First-principles data

MACE-MPA-0 (machine-learned potential) run on MgPt5 (Cmmm, no. 65) finished: lowest q = 0 optical phonon frequency ν_opt (minus sign if imaginary) = 77.79 cm-1